Relaxed structures from a DFT study of interstitial Fe in HfZrO4 (P21)

They can include metastable forms and reference structures, such as a clean host or a free molecule. Learned potentials proposed many of the starting structures, and made any amorphous part.

A periodic cell (FeHf16O64Zr16, charge +3, net moment 5 μB), relaxed in DD-RSH-CAM with forces of up to 0.13 eV/Å left:
97
Lattice="-0.0046 0 10.5321 10.0993 0 5.2652 -0.0023 10.1551 5.266" pbc="T T T"
O 2.245 0.695 1.926
Zr 1.193 2.526 2.468
Zr 3.874 0.008 2.855
O 2.908 3.293 3.289
O 5.257 1.278 3.836
O 0.148 6.406 3.93
O 0.165 3.834 4.105
O 2.811 0.89 4.501
O 2.807 5.918 4.534
Hf 3.959 2.565 5.042
Hf 6.229 0.006 5.444
Hf 1.123 5.172 5.436
O 2.314 3.461 5.837
O 0.049 1.236 5.964
O 7.197 3.388 6.026
O 2.292 8.226 6.209
O 4.911 1.278 6.455
O 4.835 6.338 6.525
O 4.844 3.814 6.715
O 2.281 0.643 7.062
O 7.36 0.941 7.054
Zr 1.231 2.411 7.126
O 2.117 5.809 7.237
O 7.237 5.884 7.193
Zr 6.202 2.586 7.733
Zr 6.225 7.602 7.818
Zr 1.145 7.589 7.871
Zr 3.891 0.006 8.083
Zr 3.784 5.068 8.061
Zr 8.918 5.11 8.098
O 0.062 1.512 8.649
O 2.654 3.194 8.578
O 7.819 3.408 8.636
O 9.986 1.344 8.658
O 7.854 8.428 8.72
O 2.686 8.543 8.883
O 5.173 1.298 9.114
O 5.153 6.346 9.122
O 0.145 6.354 9.212
O 5.168 3.844 9.325
O 0.061 8.874 9.392
O 5.195 8.877 9.407
O 0.081 3.876 9.576
O 7.783 0.765 9.743
O 2.72 0.955 9.845
Fe 1.357 2.413 9.831
O 2.795 5.862 9.814
O 7.853 5.942 9.834
Hf 8.855 2.513 10.222
Hf 4.068 2.564 10.444
Hf 3.895 7.554 10.407
Hf 8.88 7.663 10.427
Hf 1.374 9.887 10.595
Hf 6.262 5.078 10.709
Hf 1.122 5.225 10.809
O 0.253 1.481 11.184
O 7.239 3.302 11.23
O 2.279 3.373 11.204
O 2.253 8.246 11.415
O 7.327 8.515 11.426
O 4.918 1.264 11.746
O 4.895 6.337 11.761
O 9.877 6.411 11.817
O 9.902 3.822 11.927
O 4.903 3.815 11.966
O 4.876 8.886 12.028
O 10 8.956 12.03
O 7.33 0.835 12.39
O 7.242 5.827 12.466
O 2.173 5.86 12.516
Zr 6.273 2.567 12.99
Zr 6.202 7.577 13.05
Zr 1.173 7.66 13.128
Zr 8.733 10.03 13.327
Zr 3.835 5.072 13.355
Zr 8.914 5.081 13.367
O 7.884 3.34 13.915
O 7.808 8.334 14.013
O 2.707 8.593 14.162
O 5.188 6.367 14.423
O 5.249 3.848 14.597
O 5.189 8.905 14.645
O 0.11 8.967 14.681
O 7.883 0.776 15.043
O 7.866 5.86 15.103
Hf 8.709 2.534 15.639
Hf 3.912 7.577 15.681
Hf 8.854 7.604 15.72
Hf 6.205 5.123 16.006
Hf 1.383 9.853 16.047
Hf 6.238 10.121 16.014
O 7.263 8.431 16.635
O 9.88 6.412 17.108
O 9.966 3.856 17.345
O 4.873 8.877 17.304
O 9.991 8.914 17.301
Zr 8.886 10.135 18.578

A periodic cell (FeHf16O64Zr16, charge +6, net moment 2 μB), relaxed in DD-RSH-CAM:
97
Lattice="-0.0046 0 10.5321 10.0993 0 5.2652 -0.0023 10.1551 5.266" pbc="T T T"
Zr 1.14 2.527 2.557
O 2.692 3.31 3.564
O 0.147 1.278 3.802
O 5.144 1.274 3.782
O 0.237 6.33 3.81
O 0.053 3.8 4.098
O 2.766 0.72 4.386
O 2.752 5.959 4.678
Hf 3.745 2.352 5.201
Hf 1.103 5.06 5.478
O 7.357 3.317 6.081
O 2.226 3.378 6.126
O 2.257 8.502 6.061
O 4.932 1.166 6.412
O 4.876 6.319 6.444
O 9.96 1.275 6.466
O 2.272 0.851 7.019
O 4.996 3.759 7.024
O 7.316 0.716 7.071
O 2.169 5.849 7.248
O 7.307 5.912 7.161
Zr 1.024 2.487 7.632
Zr 6.368 2.384 7.719
Zr 1.184 7.622 7.711
Zr 6.263 7.634 7.727
Zr 3.913 5.153 7.958
Zr 3.875 10.154 7.983
Zr 8.937 5.11 8.072
O 2.791 3.21 8.613
O 2.854 8.371 8.622
O 7.901 8.428 8.656
O 7.643 3.533 8.807
O 5.213 6.38 9.036
O 0.142 1.242 9.068
O 5.103 1.373 9.053
O 0.149 6.351 9.113
O 0.118 3.782 9.29
O 0.163 8.886 9.305
O 5.233 8.933 9.263
O 2.772 0.57 9.631
O 7.803 0.891 9.646
O 7.976 5.945 9.765
O 4.716 4.046 9.861
O 2.796 5.831 9.863
Hf 3.904 7.751 10.296
Hf 3.735 2.084 10.439
Hf 8.828 2.544 10.375
Hf 8.956 7.658 10.359
Hf 0.907 5.101 10.613
Hf 6.463 5.07 10.612
Hf 6.286 10.096 10.637
Hf 1.171 10.108 10.671
O 2.356 3.548 10.962
Fe 3.645 4.844 11.128
O 7.157 3.319 11.314
O 2.239 8.384 11.275
O 7.284 8.362 11.272
O 4.777 6.189 11.527
O 4.991 1.214 11.709
O 9.919 1.262 11.661
O 9.905 6.357 11.74
O 9.825 3.801 11.942
O 4.906 8.771 11.901
O 9.945 8.899 11.918
O 2.416 1.111 12.132
O 4.634 3.817 12.274
O 2.414 5.572 12.335
O 7.318 0.837 12.369
O 7.176 5.842 12.393
Zr 1.186 7.675 13.041
Zr 6.256 2.478 13.063
Zr 6.294 7.64 13.051
Zr 3.866 10.089 13.206
Zr 8.845 5.099 13.327
Zr 8.947 10.135 13.291
Zr 3.846 5.009 13.861
O 2.906 8.289 13.852
O 7.895 8.402 13.921
O 7.81 3.362 13.95
O 5.258 6.371 14.429
O 5.248 8.95 14.548
O 0.219 8.873 14.555
O 5.089 3.768 14.922
O 7.85 0.815 14.989
O 7.913 5.86 15.079
Hf 8.891 2.48 15.608
Hf 8.925 7.639 15.643
Hf 3.9 7.708 15.655
Hf 1.122 10.129 15.939
Hf 6.31 10.123 15.926
Hf 6.321 5.049 16.066
O 7.324 8.462 16.548
O 9.965 6.386 17.038
O 10.016 3.82 17.231
O 4.913 8.874 17.184
O 9.969 8.899 17.217
Zr 8.89 10.13 18.55

A periodic cell (FeHf16O64Zr16, charge +5, net moment 3 μB), relaxed in HSE06 with forces of up to 0.12 eV/Å left:
97
Lattice="-0.0046 0 10.5321 10.0993 0 5.2652 -0.0023 10.1551 5.266" pbc="T T T"
Zr 1.13 2.519 2.514
Zr 3.859 0.017 2.652
O 2.738 3.17 3.507
O 0.148 1.262 3.809
O 5.119 1.264 3.768
O 0.225 6.336 3.817
O 0.092 3.796 4.095
O 2.742 0.6 4.325
O 5.028 3.72 4.572
O 2.692 6.013 4.702
Hf 3.64 2.207 5.222
Hf 1.056 5.091 5.507
O 2.244 3.442 6.043
O 2.24 8.487 6.022
O 7.399 3.303 6.111
O 4.984 1.203 6.412
O 4.846 6.327 6.446
O 9.932 1.272 6.457
O 2.38 0.94 6.861
O 7.323 0.66 7.048
O 5.166 3.844 7.185
O 7.33 5.948 7.164
O 2.112 5.81 7.279
Zr 1.176 2.546 7.68
Zr 1.175 7.611 7.704
Zr 6.229 7.639 7.702
Zr 6.432 2.362 7.756
Zr 3.845 5.045 8.045
Zr 8.942 5.112 8.07
O 2.793 3.211 8.636
O 2.871 8.322 8.559
O 7.899 8.428 8.615
O 7.684 3.545 8.831
O 5.202 6.359 9.021
O 0.167 1.257 9.053
O 5.115 1.359 9.059
O 0.154 6.343 9.122
O 5.241 8.933 9.209
O 0.108 3.791 9.321
O 0.151 8.866 9.287
O 2.724 0.57 9.54
O 7.783 0.921 9.613
O 7.975 5.938 9.77
O 4.678 4.065 9.979
O 2.819 5.818 9.951
Hf 3.906 7.751 10.249
Hf 3.617 2.158 10.315
Hf 8.934 7.668 10.321
Hf 8.877 2.542 10.393
Hf 6.259 0.037 10.641
Hf 0.947 5.086 10.615
Hf 6.462 5.056 10.624
Hf 6.283 10.097 10.606
Hf 1.127 10.083 10.66
O 2.407 3.588 11.224
O 7.25 8.336 11.227
O 7.183 3.3 11.315
Fe 3.685 4.906 11.279
O 2.229 8.375 11.251
O 4.823 6.265 11.491
O 9.931 1.246 11.676
O 4.926 1.321 11.667
O 9.854 6.376 11.754
O 4.891 8.806 11.853
O 9.928 8.9 11.883
O 9.855 3.799 11.972
O 2.362 1.065 12.074
O 7.279 0.821 12.353
O 4.776 4.002 12.392
O 2.499 5.662 12.437
O 7.177 5.824 12.401
Zr 6.258 7.612 13.012
Zr 1.221 7.65 13.026
Zr 6.244 2.474 13.051
Zr 3.902 10.103 13.182
Zr 8.843 5.101 13.345
Zr 8.941 10.11 13.287
O 2.93 8.308 13.82
O 7.905 8.342 13.875
O 7.784 3.365 13.962
Zr 3.81 4.928 14.024
O 5.243 6.341 14.428
O 0.216 8.876 14.515
O 5.267 8.95 14.507
O 7.854 0.813 14.96
O 7.904 5.831 15.108
Hf 8.896 2.486 15.588
Hf 8.889 7.611 15.644
Hf 3.907 7.709 15.638
Hf 1.104 10.123 15.916
Hf 6.298 5.023 16.135
O 7.288 8.481 16.498
O 9.994 6.368 17.031
O 4.89 8.918 17.129
O 10.013 3.819 17.229
O 9.96 8.876 17.198
Zr 8.911 10.15 18.521

A periodic cell (FeHf16O64Zr16, charge +4, net moment 4 μB), relaxed in HSE06 with forces of up to 0.12 eV/Å left:
97
Lattice="-0.0046 0 10.5321 10.0993 0 5.2652 -0.0023 10.1551 5.266" pbc="T T T"
Zr 1.136 2.541 2.475
Zr 3.867 0.022 2.657
O 2.762 3.151 3.483
O 0.16 1.257 3.792
O 5.128 1.281 3.778
O 0.215 6.341 3.815
O 0.145 3.801 4.077
O 2.744 0.581 4.33
O 4.975 3.742 4.686
O 2.714 6.001 4.662
Hf 3.613 2.202 5.222
Hf 1.08 5.103 5.489
O 2.236 3.438 6.04
O 2.227 8.464 6
O 7.361 3.268 6.073
O 4.981 1.248 6.424
O 9.932 1.27 6.445
O 4.835 6.339 6.474
O 2.379 0.945 6.853
O 7.317 0.642 7.047
O 2.119 5.814 7.244
O 7.334 5.952 7.184
O 5.228 3.897 7.286
Zr 1.172 2.55 7.677
Zr 1.186 7.603 7.703
Zr 6.215 7.638 7.709
Zr 6.441 2.357 7.766
Zr 3.833 5.065 8.081
Zr 8.947 5.111 8.074
O 2.878 8.339 8.541
O 2.801 3.213 8.628
O 7.9 8.41 8.607
O 7.801 3.466 8.751
O 0.163 1.252 9.045
O 5.114 1.362 9.071
O 0.132 6.342 9.099
O 5.205 6.363 9.052
O 5.245 8.938 9.207
O 0.118 3.785 9.302
O 0.147 8.856 9.288
O 2.709 0.583 9.54
O 7.791 0.904 9.617
O 7.958 5.894 9.796
O 2.753 5.89 9.88
O 4.648 4.076 10.032
Hf 3.596 2.166 10.341
Hf 8.916 7.65 10.324
Hf 3.903 7.748 10.26
Hf 8.904 2.548 10.364
Hf 6.256 0.031 10.633
Hf 0.944 5.09 10.596
Hf 6.267 10.124 10.604
Hf 6.411 5.093 10.714
Hf 1.117 10.078 10.653
O 2.317 3.516 11.231
O 7.234 8.341 11.213
O 7.21 3.307 11.269
Fe 3.633 4.922 11.281
O 2.22 8.379 11.252
O 4.866 6.352 11.558
O 9.933 1.246 11.671
O 4.923 1.316 11.664
O 9.867 6.373 11.739
O 4.875 8.868 11.841
O 9.924 8.892 11.887
O 9.865 3.801 11.955
O 2.359 1.027 12.083
O 7.282 0.79 12.333
O 2.476 5.65 12.438
O 7.211 5.859 12.435
O 4.944 3.994 12.471
Zr 6.26 2.475 13.026
Zr 1.22 7.647 13.022
Zr 6.214 7.622 12.987
Zr 3.9 10.131 13.191
Zr 8.852 5.096 13.337
Zr 8.937 10.101 13.289
O 2.927 8.32 13.812
O 7.802 3.355 13.943
O 7.893 8.335 13.87
Zr 3.877 4.897 14.003
O 5.273 6.339 14.463
O 0.204 8.869 14.518
O 5.255 8.948 14.498
O 7.855 0.807 14.955
O 7.922 5.795 15.136
Hf 8.895 2.493 15.581
Hf 8.868 7.598 15.632
Hf 3.904 7.694 15.629
Hf 1.096 10.112 15.914
Hf 6.292 5.027 16.171
O 7.267 8.457 16.49
O 10.001 6.374 17.021
O 4.881 8.919 17.123
O 9.967 3.825 17.207
O 9.953 8.873 17.196
Zr 8.909 10.143 18.518

A periodic cell (FeHf16O64Zr16, charge +4, net moment 2 μB), relaxed in HSE06 with forces of up to 0.35 eV/Å left:
97
Lattice="-0.0046 0 10.5321 10.0993 0 5.2652 -0.0023 10.1551 5.266" pbc="T T T"
Zr 1.141 2.54 2.503
Zr 3.862 0.014 2.66
O 2.741 3.199 3.494
O 0.161 1.273 3.796
O 5.136 1.273 3.755
O 0.211 6.342 3.829
O 0.127 3.809 4.097
O 2.744 0.626 4.324
O 4.99 3.763 4.56
O 2.715 6.005 4.701
Hf 3.65 2.251 5.198
Hf 1.083 5.095 5.503
O 2.248 8.497 6.033
O 7.358 3.269 6.054
O 2.246 3.44 6.051
O 4.979 1.22 6.395
O 9.936 1.271 6.453
O 4.847 6.339 6.466
O 2.377 0.943 6.87
O 7.305 0.627 7.065
O 5.177 3.856 7.19
O 7.316 5.926 7.174
O 2.119 5.816 7.283
Zr 6.431 2.356 7.735
Zr 1.173 2.551 7.684
Zr 1.179 7.606 7.712
Zr 6.219 7.623 7.716
Zr 3.843 5.034 8.078
Zr 8.94 5.109 8.072
O 2.798 3.216 8.633
O 2.864 8.336 8.571
O 7.9 8.406 8.615
O 7.79 3.45 8.738
O 0.168 1.257 9.044
O 5.122 1.357 9.048
O 5.219 6.35 9.057
O 0.145 6.351 9.129
O 5.233 8.929 9.222
O 0.124 3.802 9.326
O 0.15 8.871 9.295
O 2.724 0.588 9.546
O 7.806 0.889 9.639
O 7.962 5.891 9.786
O 2.783 5.864 9.928
O 4.699 4.046 9.967
Hf 3.635 2.17 10.323
Hf 3.895 7.739 10.271
Hf 8.933 7.65 10.322
Hf 8.893 2.55 10.378
Hf 6.27 0.024 10.645
Hf 0.95 5.113 10.642
Hf 6.281 10.099 10.601
Hf 6.409 5.09 10.675
Hf 1.134 10.093 10.666
O 2.403 3.586 11.214
O 7.233 8.31 11.216
O 7.196 3.311 11.265
Fe 3.651 4.899 11.26
O 2.237 8.398 11.259
O 4.792 6.273 11.546
O 9.937 1.247 11.672
O 4.934 1.296 11.657
O 9.861 6.37 11.755
O 4.89 8.822 11.863
O 9.927 8.89 11.891
O 9.862 3.799 11.968
O 2.373 1.072 12.082
O 7.288 0.822 12.357
O 4.836 3.956 12.396
O 7.178 5.83 12.433
O 2.367 5.685 12.453
Zr 6.233 2.502 13.019
Zr 1.24 7.617 13.018
Zr 6.248 7.621 13.016
Zr 3.897 10.118 13.185
Zr 8.851 5.096 13.349
Zr 8.947 10.117 13.29
O 2.927 8.322 13.831
O 7.806 3.343 13.934
Zr 3.802 4.97 13.898
O 7.902 8.343 13.873
O 5.237 6.355 14.434
O 0.217 8.867 14.529
O 5.263 8.949 14.518
O 7.886 0.776 14.987
O 7.893 5.822 15.111
Hf 8.903 2.492 15.582
Hf 8.88 7.61 15.641
Hf 3.908 7.699 15.647
Hf 1.107 10.121 15.916
Hf 6.263 5.021 16.128
O 7.292 8.475 16.511
O 9.946 6.374 17.03
O 4.896 8.908 17.143
O 9.99 3.817 17.22
O 9.972 8.871 17.205
Zr 8.912 10.138 18.521

A periodic cell (FeHf16O64Zr16, charge +3, net moment 5 μB), relaxed in HSE06 with forces of up to 0.13 eV/Å left:
97
Lattice="-0.0046 0 10.5321 10.0993 0 5.2652 -0.0023 10.1551 5.266" pbc="T T T"
O 2.225 0.68 1.944
Zr 1.19 2.537 2.475
Zr 3.879 0.029 2.859
O 2.925 3.276 3.287
O 5.276 1.288 3.856
O 0.158 6.41 3.938
O 0.189 3.832 4.084
O 7.913 0.761 4.534
O 2.829 0.881 4.528
O 2.825 5.903 4.552
Hf 3.965 2.582 5.045
Hf 6.222 0.022 5.448
Hf 1.124 5.176 5.435
O 2.305 3.455 5.835
O 0.024 1.233 5.997
O 7.183 3.369 6.006
O 2.271 8.213 6.19
O 4.889 1.288 6.475
O 4.823 6.351 6.542
O 4.831 3.825 6.698
O 2.251 0.634 7.085
O 7.333 0.92 7.075
Zr 1.22 2.427 7.153
O 7.218 5.861 7.209
O 2.1 5.789 7.251
Zr 6.199 2.6 7.731
Zr 6.216 7.616 7.809
Zr 1.137 7.602 7.866
Zr 3.893 0.025 8.083
Zr 3.791 5.083 8.065
Zr 8.918 5.117 8.098
O 2.704 3.173 8.588
O 7.841 3.388 8.619
O 9.999 1.339 8.683
O 0.08 1.485 8.675
O 7.875 8.405 8.695
O 2.706 8.527 8.862
O 5.197 1.303 9.133
O 5.175 6.352 9.144
O 0.153 6.361 9.222
O 5.189 3.852 9.307
O 0.074 8.881 9.378
O 5.211 8.886 9.388
O 0.116 3.875 9.524
O 7.804 0.744 9.77
Fe 1.377 2.408 9.841
O 2.813 5.845 9.829
O 2.751 0.935 9.854
O 7.873 5.922 9.85
Hf 8.863 2.519 10.226
Hf 4.077 2.583 10.435
Hf 3.898 7.571 10.403
Hf 8.883 7.671 10.42
Hf 1.362 9.906 10.6
Hf 6.254 5.095 10.714
Hf 1.119 5.231 10.81
O 0.249 1.474 11.208
O 7.221 3.289 11.214
O 2.283 3.377 11.223
O 2.229 8.231 11.394
O 7.296 8.488 11.395
O 4.896 1.278 11.764
O 4.869 6.348 11.779
O 9.862 6.413 11.825
O 9.884 3.82 11.906
O 4.892 3.833 11.954
O 4.854 8.897 12.003
O 9.978 8.96 12.012
O 7.3 0.82 12.408
O 2.148 5.839 12.533
O 7.22 5.812 12.478
Zr 6.264 2.587 12.991
Zr 6.19 7.593 13.041
Zr 1.163 7.668 13.12
Zr 8.736 10.035 13.336
Zr 3.837 5.086 13.361
Zr 8.912 5.096 13.363
O 7.91 3.322 13.894
O 7.831 8.308 13.989
O 2.727 8.572 14.138
O 5.202 6.374 14.437
O 5.266 3.856 14.584
O 5.208 8.911 14.624
O 0.124 8.969 14.66
O 7.884 5.841 15.12
Hf 8.726 2.542 15.633
Hf 3.919 7.592 15.674
Hf 8.86 7.615 15.718
Hf 6.204 5.134 16.009
Hf 1.373 9.861 16.044
Hf 6.223 10.139 16.016
O 7.236 8.413 16.61
O 9.864 6.414 17.116
O 9.942 3.851 17.308
O 4.85 8.889 17.281
O 9.969 8.914 17.277
Zr 8.883 10.143 18.567

A periodic cell (FeHf16O64Zr16, charge +2, net moment 4 μB), relaxed in HSE06 with forces of up to 0.12 eV/Å left:
97
Lattice="-0.0046 0 10.5321 10.0993 0 5.2652 -0.0023 10.1551 5.266" pbc="T T T"
O 0.105 1.393 0.869
O 2.21 0.68 1.962
Zr 1.187 2.537 2.495
Zr 3.882 0.021 2.84
O 2.902 3.275 3.312
O 0.074 1.271 3.66
O 5.246 1.299 3.859
O 0.17 6.393 3.893
O 0.191 3.828 4.062
O 7.88 0.767 4.54
O 2.846 0.807 4.551
O 2.847 5.864 4.551
Hf 3.913 2.57 5.074
Hf 6.215 0.025 5.445
Hf 1.14 5.156 5.418
O 2.226 3.373 5.879
O 7.202 3.342 5.985
O 2.228 8.21 6.098
O 4.882 1.297 6.48
O 4.834 6.361 6.515
O 4.838 3.83 6.692
O 2.202 0.748 7.133
O 7.306 0.846 7.128
O 2.114 5.753 7.236
O 7.215 5.842 7.203
Zr 1.164 2.555 7.417
Zr 6.217 2.589 7.724
Zr 1.169 7.582 7.847
Zr 6.212 7.626 7.781
Zr 3.856 0.047 8.064
Zr 3.823 5.093 8.078
Zr 8.919 5.109 8.072
O 2.822 3.21 8.637
O 7.897 3.327 8.593
O 2.825 8.402 8.699
O 7.887 8.377 8.659
O 0.055 1.396 8.823
O 5.205 1.303 9.126
O 5.194 6.369 9.145
O 0.147 6.356 9.191
O 5.252 3.862 9.306
O 0.172 3.855 9.416
O 0.134 8.872 9.381
O 5.225 8.902 9.367
O 7.848 0.755 9.801
O 2.82 5.859 9.826
O 7.899 5.873 9.836
O 2.771 0.846 9.872
Fe 1.421 2.336 9.949
Hf 8.876 2.558 10.293
Hf 4.057 2.61 10.401
Hf 3.866 7.623 10.391
Hf 8.883 7.644 10.394
Hf 6.216 0.002 10.729
Hf 6.243 5.123 10.718
Hf 1.219 10.098 10.65
Hf 1.134 5.207 10.775
O 7.216 3.299 11.22
O 2.307 3.417 11.287
O 2.189 8.353 11.307
O 7.256 8.432 11.322
O 9.986 1.288 11.509
O 4.877 1.295 11.752
O 4.859 6.375 11.768
O 9.885 6.4 11.79
O 9.859 3.856 11.892
O 4.898 3.85 11.95
O 4.844 8.918 11.986
O 9.951 8.918 12.027
O 7.244 0.794 12.431
O 7.22 5.84 12.466
O 2.166 5.883 12.493
Zr 6.241 2.582 13.003
Zr 6.193 7.635 13.022
Zr 1.165 7.68 13.06
Zr 8.876 0.008 13.297
Zr 3.839 5.095 13.344
Zr 8.896 5.117 13.349
Zr 8.816 10.093 13.364
O 7.91 3.326 13.872
O 7.871 8.351 13.943
O 2.787 8.492 14.016
O 5.209 6.377 14.41
O 5.239 3.85 14.591
O 0.136 8.936 14.645
O 5.217 8.92 14.601
O 7.881 5.848 15.108
Hf 8.784 2.537 15.607
Hf 3.916 7.605 15.643
Hf 8.872 7.629 15.689
Hf 6.2 5.119 15.993
Hf 1.292 9.888 16.072
O 7.227 8.404 16.568
O 9.873 6.407 17.073
O 4.85 8.901 17.241
O 9.949 3.846 17.259
O 9.925 8.921 17.258

A periodic cell (FeHf16O64Zr16, charge -2, net moment 2 μB), relaxed in HSE06 with forces of up to 0.10 eV/Å left:
97
Lattice="-0.0046 0 10.5321 10.0993 0 5.2652 -0.0023 10.1551 5.266" pbc="T T T"
O 2.133 0.685 1.912
Zr 1.07 2.522 2.533
Zr 3.909 0.029 2.866
O 2.539 3.757 3.571
O 0.193 6.312 3.805
O 0.197 1.236 3.927
O 5.474 1.18 3.999
O 0.043 3.802 4.113
O 8.006 0.679 4.61
O 2.906 0.569 4.659
Hf 3.853 2.437 4.863
Hf 1.293 4.971 5.344
O 2.192 3.167 5.965
O 7.255 3.277 5.969
O 2.212 8.388 5.978
O 4.856 1.3 6.479
O 9.868 1.27 6.52
O 4.873 6.403 6.48
O 4.918 3.882 6.689
O 2.137 0.68 7.228
O 7.228 0.696 7.215
O 2.185 5.743 7.155
O 7.227 5.814 7.197
Zr 1.189 2.537 7.723
Zr 6.211 2.566 7.689
Zr 1.2 7.581 7.697
Zr 6.238 7.644 7.746
Zr 3.888 0.03 8.021
Zr 3.899 5.107 8.032
Zr 8.897 5.067 8.069
O 7.901 3.23 8.608
O 2.888 3.275 8.56
O 2.871 8.253 8.603
O 7.951 8.32 8.607
O 5.254 1.285 9.08
O 0.192 6.331 9.096
O 5.246 6.351 9.119
O 0.215 1.275 9.15
O 0.216 3.807 9.324
O 5.274 3.835 9.284
O 0.196 8.868 9.326
O 5.258 8.852 9.34
O 2.885 0.728 9.808
O 7.931 0.718 9.828
O 2.882 5.778 9.82
O 7.901 5.807 9.825
Hf 3.902 2.54 10.229
Hf 3.861 7.61 10.347
Hf 8.872 2.532 10.413
Hf 8.965 7.58 10.359
Hf 1.184 0.018 10.719
Hf 1.192 5.073 10.715
Hf 6.22 5.088 10.714
Hf 1.156 10.127 10.738
Hf 6.26 10.14 10.745
O 2.188 3.253 11.245
O 2.181 8.329 11.242
O 7.28 8.309 11.245
O 7.214 3.296 11.266
O 4.939 1.297 11.67
O 9.964 6.311 11.683
O 4.893 6.393 11.742
O 9.891 1.264 11.779
O 4.809 3.867 11.908
O 4.891 8.9 11.939
O 9.927 8.87 11.943
O 9.933 3.789 11.958
O 2.216 5.868 12.408
O 7.251 0.695 12.469
O 7.242 5.804 12.464
Fe 3.454 2.452 12.693
Zr 6.143 2.522 13.041
Zr 1.204 7.623 13.009
Zr 6.256 7.637 12.987
Zr 8.928 5.049 13.322
Zr 8.935 10.145 13.339
Zr 8.926 0.005 13.363
Zr 3.869 5.181 13.386
O 7.933 3.261 13.903
O 7.945 8.331 13.876
O 2.914 8.366 13.851
O 5.275 6.403 14.415
O 5.244 3.872 14.596
O 0.217 8.867 14.598
O 5.274 8.934 14.563
O 7.933 5.801 15.099
O 2.873 6.005 15.119
Hf 8.928 2.545 15.618
Hf 8.94 7.594 15.625
Hf 3.906 7.712 15.639
Hf 6.221 5.099 15.977
Hf 6.26 10.151 15.97
O 7.258 8.335 16.499
O 9.932 6.355 16.993
O 9.892 3.842 17.19
O 4.905 8.926 17.204
O 9.923 8.88 17.223

A periodic cell (FeHf16O64Zr16, charge +5, net moment 3 μB), relaxed in DD-RSH-CAM with forces of up to 0.11 eV/Å left:
97
Lattice="-0.0046 0 10.5321 10.0993 0 5.2652 -0.0023 10.1551 5.266" pbc="T T T"
Zr 1.138 2.502 2.519
Zr 3.854 0.011 2.644
O 2.717 3.18 3.526
O 5.094 1.274 3.745
O 0.127 1.254 3.787
O 0.214 6.328 3.804
O 0.07 3.791 4.118
O 2.72 0.614 4.304
O 5.015 3.725 4.606
O 2.693 6.007 4.684
Hf 3.632 2.196 5.229
Hf 1.071 5.076 5.504
O 2.256 8.501 6.035
O 7.421 3.32 6.137
O 2.255 3.445 6.062
O 4.989 1.194 6.404
O 9.951 1.267 6.434
O 4.865 6.322 6.431
O 2.397 0.953 6.839
O 7.353 0.698 7.023
O 5.182 3.846 7.193
O 7.344 5.96 7.156
O 2.138 5.831 7.272
Zr 1.184 2.527 7.684
Zr 1.178 7.6 7.705
Zr 6.228 7.631 7.707
Zr 6.435 2.362 7.763
Zr 3.855 5.036 8.034
Zr 8.937 5.102 8.078
O 2.776 3.233 8.645
O 2.851 8.339 8.578
O 7.879 8.445 8.633
O 7.659 3.562 8.854
O 0.139 1.245 9.031
O 5.1 1.349 9.036
O 5.167 6.375 8.998
O 0.146 6.326 9.112
O 5.23 8.941 9.223
O 0.077 3.776 9.341
O 0.137 8.856 9.296
O 2.701 0.599 9.515
O 7.759 0.939 9.591
O 7.955 5.958 9.754
O 4.707 4.051 9.962
O 2.795 5.835 9.957
Hf 3.626 2.159 10.302
Hf 8.933 7.658 10.33
Hf 3.905 7.758 10.254
Hf 8.873 2.523 10.398
Hf 6.263 0.019 10.634
Hf 6.477 5.037 10.622
Hf 0.927 5.063 10.617
Hf 1.129 10.068 10.648
Hf 6.288 10.092 10.611
O 2.411 3.583 11.219
O 7.273 8.365 11.249
O 7.219 3.316 11.344
Fe 3.691 4.908 11.266
O 2.243 8.398 11.27
O 4.849 6.274 11.471
O 4.935 1.309 11.645
O 9.948 1.238 11.657
O 9.875 6.367 11.742
O 4.905 8.797 11.866
O 9.943 8.895 11.897
O 9.88 3.79 11.995
O 2.374 1.071 12.066
O 7.3 0.837 12.325
O 4.811 4.005 12.416
O 7.205 5.848 12.385
O 2.502 5.665 12.461
Zr 6.248 2.46 13.044
Zr 6.261 7.601 13.02
Zr 1.21 7.651 13.033
Zr 3.895 10.09 13.18
Zr 8.836 5.08 13.344
Zr 8.934 10.101 13.276
O 2.903 8.329 13.838
O 7.884 8.368 13.891
O 7.752 3.381 13.984
Zr 3.831 4.905 14.033
O 5.236 6.346 14.415
O 0.201 8.867 14.527
O 5.246 8.945 14.518
O 7.824 0.826 14.931
O 7.891 5.848 15.093
Hf 8.878 2.463 15.59
Hf 8.883 7.601 15.643
Hf 3.905 7.694 15.641
Hf 1.112 10.114 15.908
Hf 6.31 5.018 16.138
O 7.305 8.493 16.515
O 10 6.365 17.019
O 4.901 8.909 17.141
O 9.971 8.87 17.21
O 10.032 3.819 17.259
Zr 8.9 10.137 18.511
